Computed values

Q: What does DFT-HSE06 give for Ra<sub>3</sub>Ti<sub>2</sub>SnO<sub>9</sub> (space group P-3m1)?
A: The formation energy is -2.76 eV/atom.

Task: estimate the DFT-r2SCAN result for MgGa<sub>12</sub>O<sub>19</sub> (space group R-3).
Answer: formation energy -2.14 eV/atom

Q: What does r²SCAN+rVV10 give for SnSbSe<sub>3</sub> (space group P2<sub>1</sub>/m)?
A: The formation energy is -0.31 eV/atom.

Task: estimate the DFT-r2SCAN result for Li<sub>6</sub>Ni<sub>3</sub>In<sub>5</sub>GaO<sub>15</sub> (space group C2/c).
Answer: formation energy -1.80 eV/atom